DFT results

* BaSmCuS3 (Cmcm, No. 63), (130) slab: DFT (r2SCAN) surface energy γ 0.50 J m⁻²
* strontium orthogermanate (Sr2GeO4) (Pna21, No. 33): hybrid DFT (HSE06) total magnetic moment per atom 0.00 Bohr magnetons per atom
* Cu2Al2TeS3 (C2), (11-1) surface: DFT (r2SCAN) surface energy γ 0.49 J m⁻²
* Ru3ZnSi2 (P-3m1, No. 164): DFT (r2SCAN) mass density 9.34 g/cm³, energy relative to the most stable decomposition products 1 meV atom⁻¹, cohesive energy (E_coh) 5.45 eV per atom, electronic density of states at the Fermi level N(E_F) 0.55 per eV per atom
* Sn4SbSe7 (P-3m1, No. 164), spin-orbit: if heavy: the bands' velocities (r2SCAN, with PBEsol's spin-orbit correction) plasma frequency (r2SCAN, with any SOC correction) 2.01 eV
* SiP2O7 (P63/m): hybrid DFT (HSE06) computed lowest direct bandgap 8.19 eV
* BiSc(BO3)2 (R-3, No. 148): r2SCAN+rVV10 total magnetic moment per atom 0.00 Bohr magnetons per atom
* TbZrPt6 (Fm-3m, No. 225): DFT (r2SCAN) resistivity ρ at 300 K 11.1 μΩ-cm
* cinnabar-type mercuric selenide (P3221, No. 154): derived from AMSET without the carriers' screening of phonons (r2SCAN's bands fitted to HSE06's, with spin-orbit coupling), and from the phonons' Boltzmann equation (r2SCAN+rVV10) maximum n-type thermoelectric figure of merit at 600 K (κ_L scaled from 300 K) 0.677
* ScIn3S6 (R3): DFT (r2SCAN) κ_lat along the a axis at 300 K from the phonon Boltzmann equation in r2SCAN 2.61 W/m·K, b-axis lattice thermal conductivity at 300 K from the Boltzmann transport equation with r2SCAN 2.61 W/m·K, lattice thermal conductivity along the c axis at 300 K (BTE, r2SCAN) 3.09 W/m·K, mean free path above which phonons carry half of the heat at 300 K (Boltzmann transport, r²SCAN) 57.2 nm, average LTC at 300 K excluding isotope scattering, from r2SCAN Boltzmann transport calculations 2.77 W/m·K, four-phonon scattering rate of heat-carrying phonons normalized to their total rate at 300 K (Boltzmann equation, r2SCAN functional) 6.9 %
* WSi (P4/nmm, No. 129): DFT (r2SCAN) spin polarization of the current (negative for minority spin) 0.00 %, minimum directional plasma frequency 3.39 eV, largest plasma energy ħω_p along any direction 3.44 eV, bulk resistivity times mean free path, ρ_0λ 25.9 10⁻¹⁶ Ω m², resistivity–mean free path product along the most favorable axis 25.3 10⁻¹⁶ Ω m², ρ × λ (worst-case axis) 26.2 10⁻¹⁶ Ω m²
* NeP2 (P-3m1, No. 164): r2SCAN+D4 B_0 19 GPa